Simulation summary

| compound | symmetry | functional | volume [Å³/atom] |
|---|---|---|---|
| SrCa2O3 | P-3m1, #164 | DFT-PBEsol | 14.7 |
| CsTaOBr4 | C2, #5 | DFT-r2SCAN | 31.0 |